{"formula": "TaNb", "sg": "Pm-3m", "xc": "PBEsol", "calculated density [g/cm3]": 12.95, "average nearest-neighbor distance [Å]": 2.836, "a [Å]": 3.275, "average distance from the Nb site to its 8 nearest neighbors [Å]": 2.836}
{"formula": "TaGe", "sg": "P63/mmc", "xc": "r2SCAN", "density of states within about 0.2 eV of the Fermi energy [states/eV per atom]": 0.776, "average band velocity magnitude at EF [10⁵ m/s]": 4.421}
{"formula": "WO2Cl2", "sg": "Pmc21", "case": "-3% uniaxial strain along [100]", "xc": "r²SCAN+rVV10", "remark": "doubtful", "electron band mass [m0]": 0.69}
{"formula": "Sc4GaN5", "sg": "R-3m", "xc": "SCAN", "electron band mass [m0]": 0.34}
{"formula": "InBi", "sg": "F-43m", "case": "-2.4% biaxial strain in the (110) plane, other dimensions held", "xc": "PBE", "E_strain [meV/atom]": 10.47, "average in-plane stress (tensile positive) [GPa]": -1.846}
{"formula": "LaYO3", "sg": "P3m1", "xc": "PBEsol", "a [Å]": 3.779, "c [Å]": 5.912, "calculated density [g/cm3]": 6.263, "average nearest-neighbor distance [Å]": 2.308}
{"formula": "Au4In7Bi", "sg": "Amm2", "case": "+1.6% biaxial strain in the (100) plane", "xc": "PBE", "a [Å]": 4.672, "unit-cell edge length b [Å]": 9.734, "c [Å]": 13.63, "calculated density [g/cm3]": 9.647, "average nearest-neighbor distance [Å]": 2.895, "d_min(In–first shell) [Å]": 2.870}
{"formula": "LaSc2LuO6", "sg": "R3", "xc": "MACE-MPA-0+D3(BJ) (machine-learned potential)", "lowest Γ-point phonon frequency excluding acoustic modes (imaginary reported as negative) [cm^-1]": 110.3}